Simulation summary

Formula	Symmetry	Case	Theory	Remark	Result
TiSi2	Fddd	Rh migration by the vacancy mechanism, starting from Rh on Si's site and a vacancy of Si, whose lowest pair has Rh moved to Ti's site, axes a < b < c	optB86b-vdW on r²SCAN geometries	the same calculation in r2SCAN missed its lab check	Ea for diffusion at constant cv 0.18 eV
monoclinic hafnium oxide	No. 14	Cu–Sc complex (Cu_i–Sc_Hf), charge 0, atom: Sc with 7 O at 2.06 to 2.40 Å and 1 Cu at 2.44 Å, part of the defect	HSE06 ΔSCF on r²SCAN geometries	such values missed their lab check, which had only other elements	Sc 2p core-level shift with respect to Sc_Hf in the -1 charge state -0.03 eV
the reaction SiH4* → SiH3* + H* on Ni/Si-terminated NiSi(111) precovered with 1.3 iPr-amd per nm²	-	1.54 nm² cell, iPr-amd: N,N'-diisopropylacetamidinate	harmonic transition-state theory on rev-vdW-DF2	this method missed its lab check on clean surfaces' barriers; no saddle was found on the path	log10(k_rev/s⁻¹) at 300 °C, per site at unit coverages 2.9
Mn substituting for Ti at the coincidence interface of C54 TiSi2(001) with Ti-terminated TiN(111)	-	substituting on the most open Ti site, one solute atom per 1.38 nm², matched at 7:19 surface cells, rotated by 4.2°, TiN strained by -3.1% and -3.6%, with a the shortest axis and c the longest	r²SCAN	not checked against measurements; an idealized interface, with no sites tried inside the TiN; the host has moments that may be an artifact; the interface was relaxed in a higher electronic state	segregation energy E_seg (zero: solute substituting in bulk TiSi2, negative: bound) -0.70 eV
dissociation of adsorbed Si3H8 into adsorbed SiH3SiH2 and SiH3 on Si-terminated Mo3Si(110) with 8.9 preadsorbed Cl atoms per nm²	-	surface cell area 1.35 nm²	rev-vdW-DF2	this method missed its lab check on clean surfaces' barriers; the layer rearranges into a higher form than its reference, and a lower one may exist; DFT didn't follow the whole path	intrinsic activation energy of the surface step, from the adsorbed reactant 2.20 eV; activation barrier for the back reaction starting from separately adsorbed products 0.72 eV; ETS − E(gas-phase reactant) 1.82 eV
Si(100)-(2×1), with one OH and one H on each dimer, and every OH on the same side of the row	-	reaction O-H* + Ta(NMe2)5 → O-Ta(NMe2)4* + HNMe2 (first ligand exchange), 1.18 nm² cell	HSE06-D3(BJ)//r²SCAN+rVV10	not checked against measurements	reactant Ead (negative for exothermic adsorption) -0.93 eV; ΔE_rxn (separated reactants → separated products) -1.47 eV; reaction energy ΔE at the best site sampled, with reactants and products at infinite separation -1.80 eV; ΔE (separated reactants → adsorbed products, before desorption) -2.33 eV; desorption energy of the gas-phase product 0.85 eV
wurtzite gallium nitride	-	Ga-site Be (Be_Ga), charge 0, spin 1/2, about C3v symmetry, nucleus: N with 4 Ga at 1.95 Å, 2.99 Å from the atom with the most spin, mean of 3 alike	DD-PBE0 on HSE06 geometries	-	isotropic hyperfine parameter A_iso of ¹⁴N 3.69 MHz; axial part b of the ¹⁴N hyperfine interaction (A∥ = a_iso + 2b) 2.66 MHz; ¹⁴N nuclear quadrupole coupling constant 0.23 MHz; ∫(ρ↑ − ρ↓) dV over the atom's Voronoi cell 0.046 electrons
interstitial B at the B20 CoSi(001)/Ru(0001) coincidence interface	-	one solute per 0.96 nm² of interface, lattice-matched at 5:15 surface cells with a 11.6° twist, mismatch strain of 2.5% and -1.4% taken up by Ru	r²SCAN	not checked against measurements; an idealized interface, with no sites tried inside the Ru; r2SCAN probably overstates its magnetism; the host has moments that may be an artifact; the interface was relaxed in a higher electronic state; the conductor would break within itself first	EFS^seg, bulk CoSi interstitial site to CoSi fracture surface (negative if bound) -2.02 eV
reaction Rh(EtCp)(cod)* → Rh(cyclo[CH2CH2CHCHCH2CHCHCH])(EtCp)* + H* on Rh(211) precovered with 7.9 NH per nm²	-	1.78 nm² cell, cod: 1,5-cyclooctadiene	harmonic transition-state theory on optB88-vdW//rev-vdW-DF2	the same calculation in rev-vdW-DF2 missed its lab check on clean surfaces' barriers; may be too fast, as any rise to the separated fragments isn't counted	lg(k_fwd/s⁻¹) at 200 °C 2.6; lg(k_fwd/s⁻¹) at 300 °C 4.3; lg(k_fwd/s⁻¹) at 400 °C 5.6
gaseous SeMePh	-	name: methyl(phenyl)selenium	binary-encounter-Bethe (BEB) theory on Hartree-Fock orbitals with an ωB97M-V threshold	not checked against measurements	position of the maximum in the electron ionisation cross-section 70 eV
gas-phase protolysis Co(acac)2 + HN(CH3)2 → Co(N(CH3)2)(acac) + Hacac	-	Hacac: acetylacetone (enol), acac: acetylacetonate	collision-limit rate theory on PW6B95-D3(BJ)//ωB97X-D3(BJ)	the same calculation in ωB97M-V missed its lab check on rates; no saddle was found, and the real rate may be far lower	log10 rate constant (upper bound, cm3 molecule-1 s-1, 100 °C, high-P limit) -29.0; log10 rate constant (upper bound, cm3 molecule-1 s-1, 200 °C, high-P limit) -24.5; log10 rate constant (upper bound, cm3 molecule-1 s-1, 300 °C, high-P limit) -21.6; log10 rate constant (upper bound, cm3 molecule-1 s-1, 400 °C, high-P limit) -19.5
luzonite Ga0.75Al0.25As	No. 215	Ga-site Pd (Pd_Ga), ordered phase of the alloy	r²SCAN with HSE06 band edges	-	highest stable defect charge state 1 e; lowest thermodynamically stable charge state -2 e
a-InZnO (In:Zn = 1:3)	-	O atom (bonded to 2 In and 2 Zn; 3.28 Å from the defect) at an O vacancy holding two H (charge 0; as two H on metals; the missing O was bonded to 3 In and 1 Zn; nearest metals In at 1.7 Å, Zn at 2.3 Å, In at 2.4 Å, In at 2.7 Å and In at 3.6 Å)	r²SCAN	not checked against measurements; a learned potential made the glass; with the core hole its sign may differ	initial-state O 1s core-level binding energy shift relative to the O average in the defect-free film -0.21 eV; defect-induced initial-state shift in the O 1s binding energy of the same atom -0.05 eV
amorphous In-Ga-Zn oxide (In:Ga:Zn = 2:1:2)	-	O atom (bonded to 1 Ga and 2 Zn; to 1 Ga and 3 Zn without the defect; 3.25 Å from the defect) at an O vacancy (charge +2; the missing O was bonded to 1 In, 1 Ga and 1 Zn; nearest metals Ga at 1.9 Å, Zn at 2.0 Å, In at 2.6 Å, Ga at 3.3 Å and Ga at 3.3 Å)	HSE06 on r²SCAN geometries	such values missed their lab check; a learned potential made the glass; includes a lasting rearrangement of the glass	¹⁷O quadrupolar coupling constant C_Q -4.35 MHz
α-cristobalite SiO2(101) with a single-silanol density of 4.9 nm⁻²	-	reaction O-Ti(OEt)3* + H2O → O-Ti(OH)(OEt)2* + EtOH (co-reactant's ligand exchange; following O-H* + Ti(OEt)4 → O-Ti(OEt)3* + EtOH; the grafted Ti is bonded to one O of the surface), 1.63 nm² supercell	r²SCAN+rVV10	-	zero-point correction to the barrier height measured from the adsorbed reactants -0.10 eV; change in zero-point energy from the separated reactants to the transition state 0.03 eV; zero-point correction to the adsorption energy of the unreacted molecule 0.13 eV; zero-point vibrational energy (ZPVE) correction to the energy of reaction, from separated reactants to separated products 0.06 eV
amorphous oxide with a metal composition of In:Ga:Zn = 1:4:1	-	metal with the most spin at an O vacancy (charge +1)	r²SCAN	not checked against measurements; a learned potential made the glass; this method's Ga and In couplings were 30 to 70% too small in two measured radicals; the isotropic part lacks core polarization; such forms are almost never the stable ones; some sites may ionize in a larger cell	isotropic ⁶⁹Ga hyperfine coupling, mean over 26 sites where that is Ga 1962 MHz; lowest isotropic ⁶⁹Ga hyperfine coupling constant among 26 sites where that is Ga 929 MHz; maximum Fermi contact coupling A_iso of ⁶⁹Ga over the 26 sites where that is Ga 3405 MHz; variation (1σ) of the isotropic hyperfine coupling constant of the ⁶⁹Ga nucleus over 26 sites where that metal is Ga 708 MHz; isotropic ⁶⁹Ga hyperfine coupling (mean over the 7 sites where it's bonded to 4 O) 2303 MHz
amorphous InGaZnO4 (cooled at 270 K/ps)	-	In atom (neighbours O at 2.07, 2.13, 2.16, 2.21, 2.33 and 2.34 Å; nearest metal In at 3.03 Å; 5.02 Å from the defect) at an O vacancy holding one H (charge 0; as H on metal; the missing O was bonded to 1 In, 1 Ga and 2 Zn; nearest metals Ga at 1.8 Å, Zn at 1.9 Å, Zn at 2.2 Å, In at 2.4 Å and Zn at 3.4 Å)	r²SCAN	a learned potential made the glass; it may ionize in a larger cell; this form is never the stable one in HSE06	s-channel spin population in the atom's projector augmented-wave sphere 0.003 electrons; p component of the local spin magnetization in the PAW sphere 0.000 electrons; d-orbital spin population in the atom's PAW sphere 0.000 electrons
monoclinic ZrO2	P21/c	Ge on Zr's site next to Ti on Zr's site, charge +1, spin 1/2, about C1 symmetry, nucleus: O with 3 Zr at 2.12 to 2.22 Å and 1 Ti at 2.37 Å, 2.51 Å from the atom with the most spin	HSE06	a lower, rearranged state exists	isotropic hyperfine interaction with the oxygen-17 nucleus -5.37 MHz; axial component of the ¹⁷O hyperfine tensor, (A∥ − A_iso)/2 -3.46 MHz; eQV_zz/h at the ¹⁷O nucleus -0.96 MHz; electric field gradient asymmetry parameter 0.50; ∫(ρ↑ − ρ↓) dV over the atom's Voronoi cell 0.017 electrons; net s-electron spin within the atom's projector augmented-wave sphere 0.001 electrons
clean GaAs(110) surface	-	recoil ejection of Ga from the surface, Ga atom 0.66 Å below the topmost atom, with 3 Ga-As bonds to the surface, recoil along the outward surface normal, 1.35 nm² cell, 0 K	r²SCAN	on a coarse k-mesh that may miss the band edges	calculated band-gap energy of the slab before the impulse is applied 1.73 eV
TaC	Fm-3m	interstitial Ar, another low site, Ar takes a site of C and pushes that atom out, Ar next to 6 Ta and 6 C, host C displaced off the lattice sites, 0.40 Å from the nearest ideal C site	r²SCAN	-	net Bader charge of argon -0.28 e; volume of the Ar atom's Bader basin 13.2 Å3
2H-aluminum nitride	-	Zn–Mg complex (Zn_Al–Mg_Al), charge +1, spin 3/2, about C1 symmetry, nucleus: Al with 4 N at 1.87 to 1.91 Å, 1.91 Å from the atom with the most spin, mean of 2 alike	r²SCAN on HSE06 geometries	the ground state is unsure	²⁷Al nuclear quadrupole coupling constant (NQCC) 4.78 MHz; ∫(ρ↑ − ρ↓) dV over the atom's Voronoi cell -0.004 electrons
anatase-phase TiO2 with 1 B substituted for Ti and 1 H inserted interstitially in a cell of 16 formula units	-	lowest-energy configuration found, zero stress, space group P1, axes of the ideal anatase cell with a ≤ b	LDA	the same calculation in PBEsol on the r2SCAN+rVV10 structure missed its lab check	high-frequency dielectric constant along a 6.65; high-frequency dielectric constant along b 6.50; c-axis electronic dielectric constant 5.97
hafnon (hafnium silicate)	-	H–Y complex (H_i–Y_Hf), lowest-energy configuration for each charge state	HSE06	the supercell may bias an open shell's anisotropy; not checked against measurements	defect level E(+1/0) − Ev, hydrostatic strain with ΔV/V₀ = -1.5% 0.014 eV; defect level E(+1/0) − Ev, hydrostatic strain with ΔV/V₀ = +1.5% 0.049 eV; thermodynamic transition level ε(+1/0) relative to the valence band maximum under -2% biaxial strain in the (001) plane 0.026 eV; thermodynamic transition level ε(+1/0) relative to the valence band maximum under +2% biaxial strain in the (001) plane 0.064 eV; ε(+1/0) − E_VBM for the lowest-energy orientation under [100] uniaxial stress at -1% strain 0.032 eV; ε(+1/0) − E_VBM for the lowest-energy orientation under [100] uniaxial stress at +1% strain 0.036 eV
ordered Hf0.5Zr0.5O2	No. 7	H–Al complex (H_i–Al_Hf), polar orthorhombic phase, Hf and Zr in alternate (001) planes, charge -1, spin 1/2, about C1 symmetry, nucleus: O with 2 Hf at 2.13 to 2.26 Å and 2 Zr at 2.15 to 2.21 Å, 2.21 Å from the atom with the most spin	HSE06	this charge is never the stable one	isotropic hyperfine interaction with the oxygen-17 nucleus -6.58 MHz; axial component of the ¹⁷O hyperfine tensor, (A∥ − A_iso)/2 -5.17 MHz; ∫(ρ↑ − ρ↓) dV over the atom's Voronoi cell 0.064 electrons; net s-electron spin within the atom's projector augmented-wave sphere 0.001 electrons; integrated p spin density inside the atomic PAW sphere 0.016 electrons